r²SCAN gives PbBa (Cmcm, no. 63) a bulk modulus of 27 GPa.